We ran r²SCAN on UEu<sub>6</sub>O<sub>12</sub> (R-3) and found that its first-neighbor distance r(U–O) is 2.09 Å and its first-neighbor distance r(Eu–O) is 2.25 Å.
When C18H16BrS8 (P-1) is calculated with r²SCAN+rVV10, the first-neighbor distance r(C–H) is 1.09 Å, the C–C nearest-neighbor distance is 1.34 Å, the first-neighbor distance r(C–S) is 1.72 Å and the first-neighbor distance r(H–Br) is 2.47 Å.
We ran r²SCAN on CuNi<sub>2</sub>Sc<sub>2</sub> (C2/c) and found that its Ni–Ni nearest-neighbor distance is 2.34 Å, its first-neighbor distance r(Ni–Cu) is 2.43 Å and its first-neighbor distance r(Sc–Ni) is 2.64 Å.
We ran r²SCAN+rVV10 on NbKBr<sub>6</sub> (F-43m) and found that its first-neighbor distance r(Nb–Br) is 2.52 Å and its first-neighbor distance r(K–Br) is 3.66 Å.
When CdTlLiTe<sub>2</sub> (C2/m) is calculated with r²SCAN+rVV10, the first-neighbor distance r(Li–Te) is 2.75 Å, the first-neighbor distance r(Cd–Te) is 2.83 Å and the first-neighbor distance r(Tl–Te) is 3.46 Å.
When ThAg5 (F-43m) is calculated with r²SCAN, the Ag–Ag nearest-neighbor distance is 2.75 Å and the first-neighbor distance r(Th–Ag) is 3.25 Å.
We ran r²SCAN on anti-ThCr2Si2-type Ce₂BiO₂ (I4/mmm, no. 139) and found that its first-neighbor distance r(Ce–O) is 2.34 Å and its first-neighbor distance r(Ce–Bi) is 3.58 Å.
When X1-Er<sub>2</sub>SiO<sub>5</sub> is calculated with r²SCAN, the first-neighbor distance r(Si–O) is 1.59 Å and the first-neighbor distance r(Er–O) is 2.20 Å.
We ran r²SCAN on Mg<sub>3</sub>SrBa<sub>2</sub> (P4/mmm) and found that its first-neighbor distance r(Sr–Mg) is 3.63 Å and its first-neighbor distance r(Ba–Mg) is 3.78 Å.
We ran r²SCAN on Mg3Rh8B6 (Fmmm) and found that its first-neighbor distance r(Rh–B) is 2.07 Å, its first-neighbor distance r(Mg–B) is 2.86 Å and its Mg–Mg nearest-neighbor distance is 2.96 Å.
When Al<sub>2</sub>Ti<sub>4</sub>CN (P-3m1) is calculated with r²SCAN, the first-neighbor distance r(Ti–C) is 2.09 Å, the first-neighbor distance r(Ti–N) is 2.09 Å and the first-neighbor distance r(Ti–Al) is 2.84 Å.
We ran r²SCAN+U on Mg<sub>6</sub>CuCaO<sub>8</sub> (P4/mmm) and found that its first-neighbor distance r(Cu–O) is 1.95 Å, its first-neighbor distance r(Mg–O) is 2.03 Å and its first-neighbor distance r(Ca–O) is 2.18 Å.